## Hf24InSi15 in Imm2
DFT-r2SCAN results
density: 11.01 g/cm³
energy above competing phases: 27 meV/atom
cohesive energy: 6.41 eV/atom
states at Fermi level: 0.63 per eV per atom

## tetragonal HfNa4Se4 in P42/nmc, No. 137
DFT-HSE06 results
computed least direct gap: 3.22 eV

## monoclinic AsCd2Ge2P3 in C2, No. 5
r2SCAN with spin-orbit coupling results
valley splitting of the valence edge in r2SCAN: 0.000 meV

## Sc4Te4Se in C2/m, (31-2) surface
r2SCAN+rVV10 results
work function: 3.8 eV

## ScIn2Se4 in R-3m
optB86b-vdW results
formation energy: -0.9 eV/atom

## hexagonal Cu3Mg2Zn in P63/mmc, No. 194
r2SCAN+rVV10 results
elongation of the equilibrium shape: 1
flatness of the equilibrium shape: 1.04
share of the equilibrium shape on its main form of face: 23 %
mean surface energy of the equilibrium shape: 1.567 J/m²
formation energy of a 5 nm particle: 0.011 eV per atom
sphericity of the equilibrium shape: 0.98

## orthorhombic gallium ferrite in Pna21, No. 33
r2SCAN+U results
formation energy: -1.9 eV/atom

## cubic Cu3Dy4Ga(321) surface in Im-3m, No. 229
DFT-r2SCAN results
surface energy: 1.2 J/m2